{"compound": "trigonal ordered MoS₀.₂₅Se₁.₇₅", "space_group": "P3m1", "system": "neutral antisite Se on the Mo sublattice (SeMo) (site 1 of 4), pure-element reservoirs, 36-atom supercell", "method": "r²SCAN+D3(BJ)", "ΔEf [eV]": 5.38}